Simulation summary

α-Si3N4 in P31c, Pb on Si's site, on the 6c site with 4 N neighbours at a mean 1.74 Å; DD-RSH-CAM (remark: this charge state isn't settled); nearest-neighbor Pb-N distance (charge state +2) 2.06 Å; Pb displacement from the ideal lattice site, charge state +2 1.63 Å; nearest-neighbor Pb-N distance (charge state +1) 1.99 Å; Pb displacement from the ideal lattice site, charge state +1 0.25 Å; nearest-neighbor Pb-N distance (charge state 0) 2.00 Å; Pb displacement from the ideal lattice site, charge state 0 0.12 Å